Simulation summary

compound & symmetry & system & functional & remark & ∂E^f/∂ε$_{biax}$, (001) plane, tensile ε > 0, q = -1, E$_{F}$ = VBM [meV/%] & first derivative of the defect formation energy with respect to tensile strain, [100] uniaxial stress, q = -1, Fermi level pinned at the top of the valence band [meV/%] \\
\hline
monoclinic HfO2 & P21/c & F on O's site next to F on O's site, in its lowest form at each charge & DD-r2SCAN & the supercell may bias an open shell's anisotropy; not checked against measurements & 27 & 25 \\